Formula; Symmetry; System; Method; Remark; Result
cubic nickel monoaluminide (NiAl); Pm3̄m, cubic; Sᵢ diffusion; r²SCAN; "not checked against measurements; the small cell strains the saddle, raising its energy"; "activation barrier for 3D migration neglecting zero-point vibrational energy 0.41 eV; 3D migration energy barrier E_m with zero-point correction 0.40 eV"
Ni3Si; Pm-3m; H migration by the interstitial mechanism; r²SCAN; not checked against measurements; "activation barrier for 3D migration neglecting zero-point vibrational energy 1.37 eV; 3D migration energy barrier E_m with zero-point correction 1.37 eV"
TiSi; Pnma; N migration by the interstitial mechanism; PBEsol on rescaled r2SCAN geometries; not checked against measurements; "activation barrier for 3D migration neglecting zero-point vibrational energy 1.62 eV; energy barrier to diffusion in 3D with zero-point vibrational energy from r2SCAN 1.61 eV"
cubic rhodium aluminide (RhAl); Pm3̄m, cubic; Clᵢ diffusion; r2SCAN+rVV10 on rescaled r2SCAN geometries; "not checked against measurements; the small cell strains the interstitial, raising its energy; the small cell strains the saddle, raising its energy"; "activation barrier for 3D migration neglecting zero-point vibrational energy 0.40 eV; energy barrier to diffusion in 3D with zero-point vibrational energy from r2SCAN 0.39 eV"
cubic ruthenium monoaluminide (RuAl); Pm3̄m, cubic; Nᵢ diffusion; r²SCAN; not checked against measurements; "activation barrier for 3D migration neglecting zero-point vibrational energy 2.04 eV; 3D migration energy barrier E_m with zero-point correction 2.00 eV"
tetragonal copper dialuminide (CuAl₂); I4/mcm, tetragonal; Iᵢ diffusion, path involves Al kick-out, forming I_Al; PBEsol on rescaled r2SCAN geometries; "not checked against measurements; the small cell strains the interstitial, raising its energy; the small cell strains the saddle, raising its energy; the whole cell distorts at a saddle, so it may depend much on the cell's size"; "activation barrier for 3D migration neglecting zero-point vibrational energy 1.42 eV; energy barrier to diffusion in 3D with zero-point vibrational energy from r2SCAN 1.42 eV"
cubic Mo₃Al; Pm3̄n, cubic; Hᵢ diffusion; PBEsol on rescaled r2SCAN geometries; not checked against measurements; "activation barrier for 3D migration neglecting zero-point vibrational energy 0.35 eV; energy barrier to diffusion in 3D with zero-point vibrational energy from r2SCAN 0.34 eV"
hexagonal elemental ruthenium (Ru); P6₃/mmc, hexagonal; Nᵢ diffusion; PBEsol on rescaled r2SCAN geometries; the same calculation in r2SCAN missed its lab check on diffusivities; "activation barrier for 3D migration neglecting zero-point vibrational energy 1.29 eV; energy barrier to diffusion in 3D with zero-point vibrational energy from r2SCAN 1.29 eV"
cubic molybdenum (Mo); Im3̄m, cubic; Oᵢ diffusion; PBEsol on rescaled r2SCAN geometries; "the same calculation in r2SCAN missed its lab check on diffusivities; in at least one functional the barrier is too small to resolve"; "activation barrier for 3D migration neglecting zero-point vibrational energy -0.01 eV; energy barrier to diffusion in 3D with zero-point vibrational energy from r2SCAN 0.01 eV"
HfC; Fm-3m; H migration by the interstitial mechanism; RPBE on rescaled r2SCAN geometries; not checked against measurements; "activation barrier for 3D migration neglecting zero-point vibrational energy 0.64 eV; energy barrier to diffusion in 3D with zero-point vibrational energy from r2SCAN 0.48 eV"
cubic ruthenium monosilicide (RuSi); Pm3̄m, cubic; Clᵢ diffusion; RPBE on rescaled r2SCAN geometries; "not checked against measurements; the small cell strains the interstitial, raising its energy; the small cell strains the saddle, raising its energy"; "activation barrier for 3D migration neglecting zero-point vibrational energy 0.61 eV; energy barrier to diffusion in 3D with zero-point vibrational energy from r2SCAN 0.61 eV"
TiAl; P4/mmm; O migration by the interstitial mechanism; RPBE on rescaled r2SCAN geometries; "not checked against measurements; run without spin, though r2SCAN would give the crystal moments; a lower path may have been missed; reaching this path from the most stable site may cost more"; "activation barrier for 3D migration neglecting zero-point vibrational energy 1.20 eV; energy barrier to diffusion in 3D with zero-point vibrational energy from r2SCAN 1.18 eV"